Calculated properties

rev-vdW-DF2 predicts that the reaction 2 MoOCl3(g) + 2 SiH4(g) → Mo(s) + MoO2Cl2(g) + 2 SiCl2(g) + 4 H2(g) (remark: this method missed its lab check, putting depositions too far uphill) has a reaction energy (electronic) of -0.06 eV, a reaction free energy at 200 °C with each gas at 1 bar of -1.77 eV, a reaction free energy at 300 °C with each gas at 1 bar of -2.09 eV and a reaction free energy at 400 °C with each gas at 1 bar of -2.41 eV.
optB88-vdW//rev-vdW-DF2 predicts that the reaction Rh(CH2CHCHCH2)Cp(g) + 18 HCOOH(g) → Rh(s) + 27 CO(g) + 29/2 H2(g) + 9 H2O(g) (remark: this method missed its lab check, putting depositions too far uphill) has a reaction energy (electronic) of 25.85 eV, a reaction free energy at 200 °C with each gas at 1 bar of 0.11 eV, a reaction free energy at 300 °C with each gas at 1 bar of -4.33 eV and a reaction free energy at 400 °C with each gas at 1 bar of -8.79 eV.
optB88-vdW//rev-vdW-DF2 gives the reaction Ru(C6H6)(chd)(g) → Ru(s) + chd(g) + C6H6(g) (chd: 1,3-cyclohexadiene) (remark: this method missed its lab check, putting depositions too far uphill) a reaction energy (electronic) of -0.95 eV, a reaction free energy at 200 °C with each gas at 1 bar of -1.75 eV, a reaction free energy at 300 °C with each gas at 1 bar of -1.90 eV and a reaction free energy at 400 °C with each gas at 1 bar of -2.06 eV.